Simulation summary

first-order saddle point on the gas-phase protolysis pathway from SiCl4 + CH3C(O)OH to SiCl3OC(CH3)(O) + HCl, singlet PES | ωB97X-D3(BJ) | H···Cl separation in the nascent bond: 1.61 Å | BO_Mayer(H–Cl) of the forming bond: 0.47
an O vacancy near the interface of Al2O3 on In0.5Ga0.5As(110), 4.2 Å into the amorphous Al2O3 from interface 2, the lower (110) face of In0.5Ga0.5As against Al2O3, at a site bonded to 3 Al | HISS (remark: one site in one model; a metastable level in HSE06; the same calculation in HSE06 missed its lab check) | +1/0 trap level above the In0.5Ga0.5As valence band edge: 0.43 eV